Relaxed structures from a DFT study of these cases:
- C on O's site with added H near the interface of amorphous HfO2 on amorphous InGa3Zn2O8
- C on O's site near the interface of amorphous HfO2 on amorphous InGa3Zn2O8

They can include metastable forms and reference structures, such as a clean host or a free molecule. Learned potentials proposed many of the starting structures, and made any amorphous part.

A periodic cell (CGa30HHf40In10O159Zn20, charge +3), relaxed in r2SCAN:
261
Lattice="11 0 0 0 11 0 0 0 25.96" pbc="T T T"
O 6.329 8.393 0.006
Ga 0.865 4.924 0.194
O 0.569 1.384 0.439
Ga 1.822 9.361 0.569
O 4.39 10.941 0.647
O 4.524 5.743 0.753
O 0.588 8.026 0.822
Zn 4.824 1.849 0.94
O 3.457 8.46 0.929
In 9.653 2.453 1.036
O 10.263 5.862 0.967
O 7.702 9.954 1.367
O 1.82 5.601 1.682
O 7.2 5.864 1.711
Zn 7.283 0.84 1.782
Zn 7.118 7.963 1.787
In 9.781 9.836 1.88
O 0.995 10.36 1.944
Zn 5.721 4.561 2.034
Ga 1.377 1.313 2.15
O 3.165 1.955 2.059
Ga 4.544 9.772 2.11
O 6.206 2.613 2.166
Zn 2.663 3.833 2.241
Ga 0.463 6.828 2.317
In 3.462 6.803 2.435
O 9.097 7.811 2.368
O 9.355 0.886 2.478
O 0.769 3.136 2.518
O 8.884 3.689 2.547
Ga 8.906 5.566 2.535
O 5.291 8.091 2.834
O 5.78 0.062 3.028
O 4.116 4.736 3.256
O 1.662 7.885 3.26
O 3.344 10.206 3.453
Zn 4.08 1.069 3.639
O 10.566 5.798 3.586
Zn 7.524 2.889 3.654
Ga 1.511 9.728 3.721
O 1.143 0.773 4.046
Ga 0.264 4.133 3.997
O 10.25 9.67 4.116
O 8.123 6.05 4.266
In 10.043 0.839 4.51
In 9.033 7.923 4.52
Ga 6.701 10.626 4.534
O 3.624 6.859 4.663
Ga 5.496 7.821 4.691
O 7.101 8.872 4.763
O 7.96 0.998 4.931
O 10.222 2.988 5.036
Ga 3.528 4.97 5.008
O 3.646 2.15 5.122
O 1.71 4.637 5.085
O 6.628 3.565 5.184
Ga 7.256 5.211 5.609
O 1.647 9.405 5.592
O 5.889 6.399 5.779
Ga 2.722 7.976 5.821
In 1.933 1.31 5.939
O 5.815 0.202 6.05
Zn 5.044 2.881 6.178
O 4.5 8.662 6.248
O 9.689 7.851 6.523
Zn 10.93 9.335 6.481
O 10.822 0.38 6.553
Ga 7.418 1.147 6.742
Ga 10.336 3.31 6.833
O 3.92 4.506 6.781
Zn 1.566 5.129 7.04
Ga 4.661 10.285 7.148
O 1.085 2.741 7.234
O 1.998 7.084 7.241
O 3.022 0.145 7.343
O 8.089 5.188 7.275
O 10.676 5.006 7.422
Zn 5.386 7.205 7.415
O 6.249 2.274 7.608
O 9.012 2.267 7.642
Ga 9.481 6.405 7.643
O 8.286 10.702 7.634
Ga 9.896 0.505 8.196
O 7.082 7.577 8.402
Ga 7.446 9.354 8.591
O 0.199 9.793 8.592
In 7.569 3.683 8.664
Ga 4.034 4.566 8.7
O 5.735 10.125 8.672
Ga 2.026 10.332 8.688
O 4.356 6.636 8.938
Zn 1.668 2.445 8.964
Ga 2.576 7.23 9.012
O 3.671 2.731 9.099
O 3.29 9.072 9.066
Zn 5.433 1.532 9.215
O 2.234 5.226 9.188
O 5.783 4.575 9.283
O 9.847 7.005 9.395
O 1.865 0.649 9.925
O 9.856 0.919 10.035
In 6.258 6.479 10.017
Ga 10.627 8.632 9.985
O 8.681 9.369 10.059
O 7.088 2.248 10.161
O 1.318 7.698 10.323
Ga 4.519 9.707 10.413
O 8.146 4.886 10.468
O 4.702 0.514 10.637
O 1.056 2.969 10.747
Ga 1.679 4.743 10.911
Ga 8.271 1.14 10.958
Ga 9.455 6.085 10.979
Zn 0.442 0.375 11.14
In 3.291 1.98 11.102
O 5.967 8.624 11.061
O 3.358 4.135 11.501
Ga 7.624 9.308 11.545
O 0.011 5.224 11.618
O 0.126 9.438 11.747
Zn 7.277 3.676 11.769
O 3.397 9.207 11.897
O 5.75 6.126 11.958
Ga 1.767 8.277 12.092
O 7.399 10.994 12.16
In 10.531 2.977 12.331
O 8.556 2.235 12.439
Ga 4.677 4.784 12.52
C 8.892 7.001 12.714
O 2.04 6.55 12.84
O 7.981 8.086 12.861
O 0.306 1.075 12.96
O 3.215 1.173 12.959
Zn 5.841 7.718 12.974
O 5.904 3.513 13.072
H 8.418 6.175 13.261
O 10.121 7.332 13.363
Zn 10.424 10.283 13.432
O 1.239 3.657 13.517
Zn 3.352 10.28 13.496
O 9.682 4.309 13.753
Hf 0.349 5.518 13.814
Hf 7.352 0.991 14.1
O 2.097 8.712 14.146
Hf 1.942 1.937 14.273
O 4.246 5.308 14.253
O 8.835 10.799 14.542
O 5.01 7.996 14.632
Hf 3.146 6.99 14.657
O 5.751 1.915 15.108
O 6.167 10.522 15.146
Hf 5.291 3.846 15.237
Zn 9.715 7.862 15.192
O 0.137 10.319 15.206
O 2.946 0.028 15.304
O 8.568 2.202 15.3
O 1.687 5.72 15.313
O 3.2 2.926 15.542
O 7.048 4.923 15.559
O 10.148 5.91 15.628
Hf 8.923 4.208 15.694
O 0.72 1.783 15.89
Hf 9.935 0.802 16.074
O 8.08 8.078 16.12
Hf 1.618 9.466 16.163
Hf 4.706 0.591 16.323
Hf 6.162 8.749 16.262
O 2.707 7.673 16.579
O 10.97 8.085 16.749
O 0.026 4.016 16.977
Hf 0.691 6.139 17.081
Hf 1.877 2.979 17.239
O 5.308 3.983 17.229
O 4.629 9.703 17.221
O 5.481 7.157 17.435
O 9.824 10.403 17.566
O 8.453 4.338 17.655
O 5.996 1.096 17.779
O 3.516 1.762 17.891
O 9.594 1.865 17.852
Hf 6.77 5.536 17.866
O 2.103 10.181 17.903
O 2.188 4.848 18.027
Hf 8.914 8.562 17.961
O 7.157 9.551 18.095
Hf 3.688 8.05 18.413
O 1.064 1.81 18.709
O 8.137 6.82 18.729
Hf 10.083 3.655 18.846
Hf 5.273 2.788 18.908
O 10.751 5.762 18.872
O 1.704 7.553 19.031
Hf 10.198 0.504 19.243
Hf 2.705 0.492 19.391
Hf 6.571 0.048 19.462
O 6.13 4.697 19.537
O 3.897 6.422 19.632
O 10.102 8.379 19.603
O 7 2.106 19.86
Hf 1.811 5.645 19.945
O 3.604 9.446 19.955
O 4.683 0.972 20.08
O 8.852 4.506 20.199
O 0.839 10.723 20.191
O 8.507 10.784 20.154
O 0.731 3.955 20.339
O 9.884 2.109 20.483
O 4.143 3.455 20.458
Hf 9.456 6.445 20.46
Hf 0.87 8.738 20.568
O 6.257 9.84 21.105
O 2.359 1.614 21.184
Hf 4.763 5.331 21.213
Hf 7.66 3.312 21.336
O 0.407 6.756 21.304
O 8.109 7.686 21.357
Hf 0.574 2.369 21.571
O 2.701 5.636 21.752
Hf 4.43 9.063 21.865
Hf 8.21 9.625 21.901
O 6.641 4.911 22.049
O 5.341 7.204 22.02
O 10.346 9.464 22.003
Hf 4.204 2.033 22.059
O 2.337 8.452 22.054
O 9.136 5.643 22.429
O 6.232 2.17 22.511
O 4.189 10.973 22.533
O 4.238 4 22.925
O 8.716 2.84 22.992
Hf 7.279 6.676 22.965
Hf 1.682 6.799 23.095
O 0.514 3.522 23.188
O 0.454 0.983 23.277
O 8.742 10.79 23.543
O 7.327 8.688 23.563
Hf 10.736 10.192 23.815
Hf 9.659 4.421 23.938
O 0.412 8.241 24.012
O 4.286 8.921 24.023
O 3.195 1.752 24.08
Hf 7.118 2.187 24.406
O 3.136 6.361 24.418
O 0.345 5.826 24.515
O 5.829 5.964 24.499
O 6.088 0.308 24.636
Hf 3.944 10.866 24.565
Hf 1.284 2.211 24.719
O 8.567 6.45 24.706
Hf 4.163 4.492 24.813
O 1.918 10.351 24.997
O 8.096 3.853 25.186
Hf 7.529 9.994 25.198
O 5.46 3.017 25.407
Hf 10.22 7.387 25.41
Hf 4.675 7.472 25.372
O 10.712 3.538 25.57
O 2.367 3.842 25.608
O 9.639 9.419 25.551
Zn 7.239 5.451 25.818
O 8.176 1.213 25.907

A periodic cell (CGa30HHf40In10O159Zn20, charge +2, net moment 1 μB), relaxed in r2SCAN:
261
Lattice="11 0 0 0 11 0 0 0 25.96" pbc="T T T"
Ga 0.906 4.837 0.203
O 0.666 1.324 0.364
Ga 1.838 9.361 0.556
O 4.549 5.737 0.734
O 4.301 10.989 0.653
O 0.54 8.077 0.845
O 10.314 5.832 0.944
O 3.476 8.46 0.906
Zn 4.799 1.884 0.994
In 9.764 2.443 1.085
O 7.737 9.959 1.314
Zn 7.319 0.849 1.716
O 1.863 5.514 1.684
O 7.203 5.866 1.713
Zn 7.105 7.974 1.78
In 9.821 9.803 1.829
O 1.073 10.373 1.946
Ga 1.428 1.297 2.121
O 6.252 2.625 2.136
Zn 5.733 4.576 2.084
Ga 4.518 9.78 2.093
O 3.181 2.028 2.176
Ga 0.538 6.781 2.279
O 9.048 7.777 2.347
O 0.617 3.04 2.36
O 9.369 0.862 2.458
Ga 8.916 5.627 2.535
In 3.494 6.771 2.455
O 8.935 3.736 2.552
Zn 2.656 3.839 2.703
O 5.251 8.085 2.855
O 5.791 0.061 2.964
O 1.74 7.867 3.162
O 4.256 4.907 3.382
O 3.374 10.171 3.497
Zn 7.582 2.876 3.617
O 10.61 5.81 3.562
Zn 4.08 1.02 3.702
Ga 1.533 9.675 3.736
Ga 0.163 4.071 3.857
O 10.304 9.65 4
O 1.177 0.77 4.064
O 8.197 6.054 4.303
In 10.082 0.801 4.495
In 9.057 7.962 4.503
Ga 6.749 10.658 4.46
O 1.895 4.265 4.565
Ga 5.447 7.896 4.711
O 7.098 8.899 4.715
O 8.005 1.008 4.901
O 3.479 6.911 4.875
O 10.233 2.978 5.012
O 6.637 3.559 5.107
O 3.693 2.022 5.238
Ga 3.455 5.063 5.151
Ga 7.215 5.205 5.548
O 1.606 9.332 5.599
O 5.892 6.448 5.715
O 5.842 0.27 5.95
In 1.899 1.336 5.98
Zn 5.057 2.958 6.138
Ga 2.745 8.036 6.107
O 4.557 8.711 6.352
O 9.694 7.93 6.492
O 10.8 0.363 6.567
Ga 7.401 1.19 6.71
Zn 10.984 9.349 6.659
Ga 10.411 3.436 6.773
O 4.061 4.568 6.846
Ga 4.7 10.422 7.079
O 1.05 2.743 7.269
O 7.896 5.217 7.294
O 10.482 5.179 7.311
O 3.003 0.083 7.369
Zn 5.597 7.219 7.408
O 9.052 2.364 7.547
O 6.265 2.373 7.569
Ga 9.085 6.633 7.645
O 2.021 7.422 7.691
O 8.241 10.802 7.694
Ga 9.847 0.663 8.166
Zn 0.958 5.846 8.176
O 7.34 7.646 8.253
O 5.708 10.439 8.622
In 7.672 3.634 8.672
Ga 7.382 9.459 8.737
O 0.364 9.789 8.651
Ga 4.172 4.694 8.766
Ga 2.141 10.366 8.836
O 4.52 6.669 8.915
Zn 1.737 2.651 8.979
Zn 5.368 1.647 9.17
O 3.715 2.922 9.176
O 10.053 6.923 9.299
Ga 2.81 7.424 9.432
O 3.4 9.215 9.545
O 5.98 4.619 9.637
O 2.338 5.488 9.557
O 1.881 0.79 9.931
O 9.847 1.022 10.001
O 7.141 2.047 10.04
Ga 10.671 8.672 9.991
O 8.87 9.384 9.986
In 6.298 6.65 10.197
O 6.33 8.826 10.445
O 8.773 4.221 10.52
O 1.317 7.826 10.62
Ga 4.823 9.993 10.553
O 1.074 3.18 10.702
O 4.757 0.808 10.778
Ga 9.434 5.963 10.813
Ga 8.26 0.948 10.991
Zn 0.435 0.382 11.084
In 3.168 2.025 11.25
Ga 1.772 4.859 11.296
Zn 7.074 3.445 11.49
Ga 7.905 8.967 11.537
O 10.947 5.351 11.697
O 3.396 4.038 11.774
O 10.951 9.543 11.836
In 10.221 3.129 11.92
O 5.015 6.597 11.872
C 8.181 7.065 11.98
O 7.585 10.658 12.169
O 4.497 9.58 12.337
O 8.197 2.073 12.506
Ga 1.085 8.038 12.507
Ga 4.654 4.989 12.62
O 10.784 1.223 12.679
O 2.537 0.978 12.919
O 2.078 6.291 12.862
O 6.121 3.962 13.006
Zn 5.306 8.067 13.026
O 7.919 6.548 13.145
O 0.956 3.597 13.344
H 8.63 4.935 13.444
Zn 10.192 10.451 13.395
O 10.639 7.378 13.535
Zn 3.292 10.312 13.57
O 9.374 4.328 13.669
Hf 0.304 5.448 13.873
Hf 7.179 0.874 14.036
O 2.102 8.635 14.017
Hf 1.244 1.812 14.22
O 4.313 5.206 14.473
O 8.708 10.678 14.614
Hf 3.144 6.902 14.729
Zn 9.102 7.236 14.714
O 5.416 1.894 14.802
O 4.968 7.886 14.872
Hf 5.737 3.902 15.112
O 0.375 10.919 15.088
O 6.071 10.491 15.213
O 10.551 2.357 15.314
O 8.016 2.101 15.406
O 1.68 5.636 15.366
O 3.089 10.64 15.478
O 2.47 2.525 15.612
O 7.331 4.958 15.64
O 10.136 5.719 15.647
Hf 9.18 3.873 15.893
O 8.026 7.948 16.049
Hf 9.627 0.785 16.065
Hf 1.457 9.498 16.181
Hf 4.66 0.632 16.282
Hf 6.174 8.76 16.384
O 2.653 7.707 16.566
O 10.941 8.021 16.68
O 5.373 3.924 17.086
O 0.109 3.96 17.128
Hf 0.724 6.161 17.106
Hf 1.971 3.058 17.409
O 5.495 7.17 17.538
O 10.129 10.335 17.454
O 4.789 9.771 17.562
O 6.073 1.148 17.662
O 8.504 4.238 17.732
Hf 6.861 5.556 17.788
Hf 9.126 8.467 17.78
O 3.584 1.786 17.91
O 9.49 1.815 17.854
O 7.432 9.622 17.926
O 2.119 10.034 17.914
O 2.307 4.965 18.025
Hf 3.659 8.089 18.408
O 1.058 1.631 18.531
O 8.252 6.802 18.637
Hf 5.358 2.786 18.834
Hf 10.104 3.6 18.937
O 10.783 5.725 18.9
O 1.679 7.524 19.001
Hf 10.242 0.419 19.184
Hf 6.597 0.001 19.314
Hf 2.769 0.416 19.362
O 6.157 4.716 19.437
O 10.152 8.399 19.547
O 3.88 6.481 19.69
O 7.032 2.076 19.827
O 4.743 0.913 20.003
Hf 1.832 5.646 19.959
O 3.437 9.428 20.03
O 8.523 10.786 20.104
O 0.875 3.831 20.211
O 0.865 10.735 20.218
O 8.918 4.494 20.284
O 9.972 2.049 20.44
O 4.239 3.424 20.426
Hf 9.486 6.467 20.454
Hf 0.947 8.74 20.561
O 6.251 9.767 20.952
O 2.439 1.574 21.096
Hf 4.784 5.32 21.185
Hf 7.647 3.273 21.33
O 0.435 6.741 21.282
O 8.101 7.671 21.307
Hf 0.64 2.271 21.536
O 2.71 5.572 21.763
Hf 8.207 9.614 21.822
Hf 4.454 9.033 21.863
Hf 4.264 2.004 22.023
O 6.672 4.906 21.997
O 5.354 7.175 22.016
O 10.355 9.415 21.959
O 2.354 8.408 22.09
O 6.271 2.134 22.508
O 9.169 5.705 22.47
O 4.277 10.951 22.512
O 8.749 2.808 22.945
O 4.292 3.969 22.903
Hf 7.285 6.679 22.962
O 0.523 3.481 23.099
Hf 1.692 6.753 23.101
O 0.498 0.928 23.211
O 7.267 8.708 23.482
O 8.756 10.751 23.486
Hf 10.75 10.144 23.773
Hf 9.7 4.378 23.88
O 3.212 1.706 24.002
O 0.418 8.196 23.987
O 4.316 8.909 24.005
Hf 7.138 2.196 24.422
O 3.154 6.354 24.41
O 0.359 5.778 24.508
O 5.842 5.961 24.471
Hf 3.964 10.848 24.553
O 6.111 0.3 24.681
Hf 1.314 2.181 24.665
O 8.525 6.572 24.735
Hf 4.19 4.478 24.795
O 1.943 10.288 24.942
O 8.074 3.925 25.067
Hf 7.553 9.962 25.148
O 5.46 2.992 25.404
Hf 10.242 7.345 25.398
Hf 4.681 7.455 25.37
O 10.718 3.488 25.516
O 2.373 3.818 25.474
O 9.657 9.408 25.503
Zn 7.251 5.481 25.819
O 8.246 1.268 25.88
O 6.332 8.394 25.952

A periodic cell (CGa30HHf40In10O159Zn20, net moment 1 μB), relaxed in r2SCAN:
261
Lattice="11 0 0 0 11 0 0 0 25.96" pbc="T T T"
O 6.304 8.382 0.007
Ga 0.85 4.859 0.192
O 0.624 1.334 0.359
Ga 1.815 9.345 0.544
O 4.513 5.74 0.708
O 4.28 10.98 0.651
O 0.592 7.991 0.769
O 3.459 8.452 0.907
Zn 4.761 1.885 0.98
O 10.257 5.829 0.95
In 9.731 2.43 1.09
O 7.683 9.962 1.335
Zn 7.274 0.854 1.735
O 1.826 5.488 1.683
O 7.175 5.864 1.711
Zn 7.081 7.969 1.812
In 9.767 9.819 1.864
O 1.005 10.34 1.917
Ga 1.388 1.272 2.121
O 6.214 2.599 2.136
Zn 5.726 4.559 2.103
Ga 4.496 9.751 2.089
O 3.141 2.011 2.153
Ga 0.503 6.763 2.267
O 9.054 7.782 2.33
O 0.568 3.009 2.389
O 9.325 0.864 2.487
O 8.884 3.713 2.538
Ga 8.894 5.595 2.525
In 3.464 6.747 2.47
Zn 2.619 3.82 2.691
O 5.226 8.052 2.868
O 5.763 0.024 2.988
O 1.702 7.843 3.154
O 4.239 4.869 3.359
O 3.317 10.153 3.449
Zn 7.57 2.836 3.625
O 10.59 5.785 3.562
Zn 4.056 0.986 3.669
Ga 1.486 9.643 3.737
Ga 0.159 4.051 3.899
O 1.166 0.733 4.047
O 10.323 9.62 4.012
O 8.174 6.03 4.282
In 10.086 0.801 4.529
In 9.105 7.9 4.523
Ga 6.755 10.593 4.46
O 1.899 4.239 4.556
Ga 5.479 7.827 4.722
O 7.132 8.828 4.666
O 3.465 6.848 4.871
O 8.019 0.924 4.954
O 10.212 2.987 5.066
O 6.628 3.54 5.087
O 3.708 1.928 5.239
Ga 3.476 4.998 5.16
Ga 7.25 5.161 5.567
O 1.64 9.295 5.607
O 5.897 6.375 5.729
O 5.895 0.125 6.001
In 1.938 1.178 5.995
Zn 5.105 2.835 6.123
Ga 2.78 7.988 6.124
O 4.605 8.611 6.361
O 9.786 7.825 6.501
O 10.822 0.306 6.56
Zn 0.003 9.303 6.67
Ga 7.458 0.992 6.783
Ga 10.479 3.387 6.846
O 4.089 4.435 6.823
Ga 4.771 10.281 7.149
O 1.12 2.644 7.259
O 7.912 5.185 7.318
O 10.495 5.116 7.447
Zn 5.726 7.152 7.447
O 3.074 10.967 7.404
O 6.325 2.238 7.537
O 9.141 2.298 7.637
Ga 9.138 6.599 7.746
O 2.115 7.42 7.748
O 8.354 10.683 7.833
Ga 9.948 0.61 8.231
Zn 0.925 5.957 8.271
O 7.471 7.612 8.265
In 7.66 3.555 8.635
Ga 4.189 4.509 8.728
O 0.411 9.837 8.662
O 5.819 10.336 8.665
Zn 1.823 2.346 8.944
O 4.646 6.528 8.913
Ga 7.486 9.351 8.909
Ga 2.251 10.2 8.874
Zn 5.458 1.425 9.139
O 3.759 2.688 9.156
O 10.311 7.011 9.338
O 2.413 5.333 9.49
Ga 2.984 7.298 9.465
O 3.588 9.094 9.505
O 5.895 4.343 9.596
O 2.086 0.591 10.025
O 7.214 1.898 9.988
O 9.886 0.909 10.098
Ga 10.829 8.783 10.077
In 6.381 6.409 10.262
O 8.96 9.196 10.282
O 1.001 2.832 10.649
O 8.516 4.201 10.622
O 1.503 7.858 10.602
O 6.461 8.703 10.551
Ga 4.904 9.808 10.672
O 5.005 0.636 10.881
Ga 8.281 0.87 11.05
Ga 1.788 4.457 11.067
C 8.204 5.554 11.143
Ga 9.923 6.406 11.142
Zn 0.549 0.58 11.155
In 3.404 1.834 11.236
Zn 6.784 3.225 11.401
O 0.146 5.085 11.562
O 3.432 3.896 11.663
O 4.937 6.602 11.798
Ga 7.891 8.914 11.794
O 0.223 9.671 11.89
In 10.067 3.152 11.96
H 7.888 5.438 12.183
O 7.645 10.655 12.313
O 4.458 9.307 12.386
O 8.152 2.088 12.506
Ga 1.291 8.083 12.466
Ga 4.478 5.048 12.561
O 10.846 1.345 12.822
O 10.58 7.22 12.781
O 5.998 4.03 12.878
O 2.728 0.887 12.953
O 2.228 6.425 12.971
O 7.577 7.75 13.127
Zn 5.598 7.922 13.117
O 1.335 3.691 13.367
Zn 10.374 10.466 13.455
O 9.743 4.254 13.721
Zn 3.467 10.205 13.666
Hf 0.417 5.473 13.768
Hf 7.347 0.864 14.128
Hf 1.45 1.901 14.109
O 2.002 8.665 14.163
O 4.326 5.268 14.447
Zn 8.476 6.882 14.628
O 5.65 2.059 14.734
O 8.908 10.727 14.722
Hf 3.181 6.955 14.786
O 4.942 7.978 14.945
Hf 5.855 4.07 14.967
O 0.545 10.965 15.092
O 8.369 2.192 15.34
O 7.488 5.148 15.287
O 6.087 10.643 15.277
O 1.693 5.643 15.406
O 2.875 2.355 15.539
O 10.152 6.001 15.455
O 3.319 10.547 15.56
O 0.132 2.419 15.653
Hf 9.306 4.047 15.747
Hf 9.875 0.907 16.106
Hf 4.542 1.031 16.134
O 7.868 7.893 16.171
Hf 1.521 9.539 16.177
Hf 6.116 8.918 16.457
O 2.638 7.723 16.645
O 10.955 8.169 16.69
O 5.547 4.035 16.974
Hf 1.782 3.081 17.147
O 10.974 4.234 17.089
Hf 0.7 6.297 17.072
O 5.415 7.232 17.549
O 10.13 10.45 17.495
O 5.907 1.254 17.61
O 8.446 4.406 17.567
Hf 9.113 8.556 17.727
Hf 6.826 5.713 17.82
O 9.453 1.912 17.877
O 3.487 2.006 17.918
O 7.486 9.782 17.874
O 2.155 10.167 17.905
O 2.197 4.894 18.036
O 4.931 9.759 17.977
O 1.001 1.818 18.477
Hf 3.639 8.148 18.473
O 8.211 6.937 18.688
Hf 5.279 2.923 18.774
Hf 9.994 3.731 18.886
O 10.722 5.854 18.887
O 1.616 7.586 18.997
Hf 6.379 10.996 19.234
Hf 10.034 0.486 19.251
Hf 2.652 0.578 19.325
O 6.024 4.881 19.394
O 10.105 8.523 19.532
O 3.797 6.544 19.719
O 6.899 2.168 19.779
Hf 1.741 5.688 19.928
O 4.609 0.975 19.992
O 3.208 9.494 20.114
O 8.336 10.866 20.131
O 8.757 4.599 20.181
O 0.743 10.874 20.175
O 0.669 3.956 20.282
O 4.215 3.486 20.431
Hf 9.441 6.558 20.434
O 9.81 2.162 20.453
Hf 0.932 8.845 20.539
O 6.125 9.791 20.948
O 2.334 1.706 21.109
Hf 4.711 5.366 21.198
Hf 7.616 3.284 21.303
O 0.381 6.85 21.265
O 8.045 7.732 21.319
Hf 0.515 2.356 21.537
O 2.614 5.598 21.748
Hf 8.091 9.67 21.824
Hf 4.344 9.079 21.875
O 10.265 9.525 21.932
Hf 4.197 2.05 22
O 6.618 4.923 21.964
O 5.291 7.216 22.025
O 2.264 8.465 22.16
O 9.121 5.704 22.414
O 6.22 2.162 22.488
O 4.189 10.998 22.511
O 4.229 4.006 22.902
Hf 7.234 6.692 22.937
O 8.691 2.844 22.954
O 0.449 3.526 23.122
Hf 1.61 6.783 23.088
O 0.416 0.965 23.213
O 7.236 8.712 23.512
O 8.667 10.791 23.505
Hf 10.659 10.179 23.76
Hf 9.612 4.439 23.907
O 0.276 8.213 23.946
O 3.148 1.739 24.014
O 4.285 8.95 24.011
Hf 7.095 2.197 24.407
O 3.101 6.388 24.389
O 0.299 5.809 24.516
O 5.8 5.977 24.451
Hf 3.903 10.885 24.557
O 6.055 0.313 24.666
Hf 1.248 2.21 24.655
O 8.506 6.488 24.695
Hf 4.133 4.497 24.803
O 1.905 10.283 24.936
O 8.004 3.914 25.091
Hf 7.489 9.98 25.174
O 5.404 2.998 25.387
Hf 10.174 7.377 25.409
Hf 4.64 7.471 25.354
O 10.655 3.505 25.52
O 2.314 3.846 25.46
O 9.597 9.42 25.524
Zn 7.176 5.485 25.816
O 8.191 1.256 25.88
